At the HSE06 level, F on O's site next to a vacancy of Be in wurtzite BeO (P63mc) (in its lowest form at each charge) (remark: not checked against measurements) shows a relaxation volume (charge 0) of 2.9 Å³, a slope of the formation energy with tensile biaxial strain in the (001) plane (charge 0) of -56 meV/%, a slope of the formation energy with tensile strain under uniaxial stress along [100] (charge 0, minimum over orientations) of -38 meV/% and a slope of the formation energy with tensile strain under uniaxial stress along [100] (charge 0, maximum over orientations) of -5 meV/%. At the rev-vdW-DF2//r2SCAN+rVV10 level, the reaction O-H* + Ti(OiPr)4 → O-Ti(OiPr)3* + iPrOH (first ligand exchange) on Cl-treated α-Al2O3(0001) with 5.1 terminal Cl and 5.1 μ-OH per nm² (1.37 nm² cell) (remark: not checked against measurements) shows a reaction energy (from the separated reactants to the separated products) of 0.07 eV, a reaction energy (from the separated reactants to the separated products, at the best site found) of -0.10 eV, a reaction energy (from the separated reactants to the adsorbed products, before desorption) of -0.32 eV and a desorption energy of the gaseous product of 0.38 eV. At the HSE06 level, an In atom (bonded to 4 O at 2.03 to 2.11 Å and 1 F at 2.28 Å; bonded to the added F; 1.3 Å into the amorphous InGaZnO4 from the interface) at an O vacancy with added H and F (charge +2; 0.1 Å into the amorphous Al2O3 from the interface) in a stack of a-Al2O3/a-InGaZnO4 stack (remark: one small model of the interface; includes a wider rearrangement of the stack) shows an intrinsic-atomic-orbital (IAO) charge of In (ground state) of 1.27 e. At the PBEsol on r2SCAN geometries level, Li diffusion by exchange with a vacancy in trimolybdenum silicide (Pm-3n) (on Mo's site, paired with a vacancy of Mo, rich limits set by the pure elements or spontaneous vacancies, ignoring other compounds) (remark: the same calculation in r2SCAN missed its lab check; diffusion in real samples may be far faster) shows an activation energy of diffusion with equilibrium vacancies (Mo-rich) of 4.56 eV and an activation energy of diffusion with equilibrium vacancies (Si-rich) of 4.06 eV. According to LAK on r2SCAN geometries, a Ga atom (bonded to 4 O at 1.80 to 1.90 Å) (the higher in coupling of 2 such) in amorphous gallium zinc oxide with an atomic Ga:Zn ratio of 1:1 (defect-free, quenched sample 4) (remark: such values missed their lab check; a learned potential made the glass; the sign means little, as η is near 1) has a quadrupole coupling C_Q of ⁷¹Ga of 13.4 MHz. According to r2SCAN+rVV10//rev-vdW-DF2, Ni(CH2CHCH2)Cp adsorbed on Si-terminated NiSi2(111) precovered with 2.6 N(CH3)2 per nm² (1.15 nm² cell) (remark: the same calculation in rev-vdW-DF2 missed its lab check on clean surfaces) has a formation energy (against Ni(CH2CHCH2)Cp(g)) of -1.45 eV and a change in adsorption energy from the clean surface (positive if weaker) of 0.49 eV. At the r2SCAN level, an In atom (bonded to 6 O; 3.98 Å from the defect) at an O vacancy holding one H (charge +1; as H on metal; the missing O was bonded to 1 In, 1 Ga and 2 Zn; nearest metals Ga at 1.9 Å, Zn at 2.3 Å, In at 2.5 Å, Zn at 2.6 Å and Ga at 3.2 Å) in amorphous In-Ga-Zn-O (In:Ga:Zn = 3:2:1) (remark: not checked against measurements; a learned potential made the glass; includes a lasting rearrangement of the glass; without the cell's charged background, about 0.2 eV higher per unit of positive charge; with the core hole its sign may differ) shows an initial-state In 1s binding-energy shift (relative to its element's mean in the defect-free film) of -0.03 eV and an initial-state In 1s binding-energy shift (relative to the same atom without the defect) of -0.36 eV. According to LAK on r2SCAN geometries, an H atom (neighbours Ga at 1.54 Å (which has 3 O), Ga at 2.10 Å (5 O); nearest O at 2.41 and 2.42 Å) at an O vacancy with two H 3.5 and 4.1 Å away (charge 0; as two H on metals; the missing O was bonded to 1 In and 2 Ga; the metals nearest to the vacant site are Ga at 2.0 Å, In at 2.0 Å, Ga at 2.3 Å, In at 3.0 Å and In at 3.5 Å) in amorphous In-Ga oxide (In:Ga = 1:2) (remark: such values missed their lab check, which had only other elements; a learned potential made the glass) has a quadrupole coupling C_Q of ²H of 0.091 MHz and a field-gradient asymmetry η of 0.17.